Simulation summary

formula & symmetry & case & theory & remark & result \\
\hline
triclinic ZrHfSe$_{4}$I$_{4}$ & #1 & - & PET-OMat-S+D3(BJ) (machine-learned potential) & - & K$_{0}$ 21 GPa \\
rhombohedral HfGa$_{2}$MgO$_{6}$ & #146 & neutral Cu$_{i}$ center, pure-element reservoirs, 40-atom supercell & TPSS & doubtful: it includes the strain energy of another functional's geometry & ΔE$_{f}$ 5.2 eV \\
orthorhombic Al$_{8}$Ni$_{4}$Co$_{2}$RuIr & #42 & - & PET-OMat-S (machine-learned potential) & - & speed of sound (shear waves, polycrystal) 2.714 km/s; Debye temperature (elastic) 393.0 K \\
orthorhombic MnMg$_{2}$CaSe$_{4}$ & #69 & - & r2SCAN+rVV10 & - & maximum spin magnetic moment on a single atom 4.471 μB \\
Pd3Te8 & R-3 & neutral Pd-on-Te antisite (4-fold site), 33-atom cell & DFT-r2SCAN & - & mean outward relaxation of the nearest neighbours around the defect -0.100 Å; largest host-atom relaxation distance 0.649 Å \\
Sn$_{3}$IrLa & - & (100) film, ca. 10 Å thick, in the ordered crystal's own setting, outermost Sn sites occupied by Cd & DFT-r2SCAN & - & work function 3.8 eV \\
GaBNP & - & neutral V$_{Ga}$ center in a sheet, cell size N$_{atoms}$ = 32 & DFT-HSE06 & doubtful & ionization energy 5.9 eV \\
(111)-oriented cubic UCs$_{2}$Br$_{6}$ surface & #225 & d$_{slab}$ = 6.4 Å & rMS-RPBEl & - & magnetic moment 0.2 μB per atom \\
rhombohedral Al$_{2}$CoTi & #166 & - & DFT-HSE06 & - & electronic DOS in a window of about ±0.2 eV centered on the Fermi energy 0.402 states/eV per atom; spin polarization around the Fermi energy -14.28 %; maximum spin magnetic moment on a single atom 1.846 μB \\
cubic Rh$_{2}$Mg & #227 & Ca$_{Mg}$ center, substituted fraction x = 1/8 & DFT-HSE06 & - & electronic DOS in a window of about ±0.4 eV centered on the Fermi energy 0.555 states/eV per atom \\
(110)-oriented tetragonal Rh$_{4}$MnHf$_{5}$ surface & #123 & d$_{slab}$ = 4.5 Å & DFT-HSE06 & - & electronic DOS in a window of about ±0.2 eV centered on the Fermi energy 0.506 states/eV per atom; spin polarization around the Fermi energy -16.01 %; maximum spin magnetic moment on a single atom 3.600 μB \\
AgPt$_{5}$Mg$_{6}$ & - & (001) film, ~14 Å slab cut parallel to {101} of the tetragonal parent structure, with Cd occupying the outermost Mg sites & DFT-r2SCAN & - & work function 4.5 eV \\
tetragonal Pt$_{2}$YCa & #123 & neutral Pt$_{Y}$ center, pure-element reservoirs, 32-atom supercell & BEEF-vdW & doubtful: it includes the strain energy of another functional's geometry & ΔE$_{f}$ 2.0 eV \\
Ge2N2O & Cm & As substituting for Ge, 1 in 12 & DFT-HSE06 & - & a-axis length 5.769 Å; lattice parameter b 9.417 Å; unit-cell edge length c 5.136 Å; ⟨d⟩ from the doped site to its 4 NNs 1.881 Å; volumetric strain based on volume per atom 0.305 % \\
HfZr4Zn3 & P4/mmm & Nb substituting for Zr (next to 4 Hf, 4 Zn and 4 Zr), 1 in 16 & HSE03 & - & electronic DOS in a window of about ±0.4 eV centered on the Fermi energy 0.660 states/eV per atom \\
Nb2WMo4 & R3m & Cr substituting for Mo (next to 4 Mo and 4 Nb), 1 in 16 & DFT-r2SCAN & - & electronic DOS in a window of about ±0.4 eV centered on the Fermi energy 0.493 states/eV per atom \\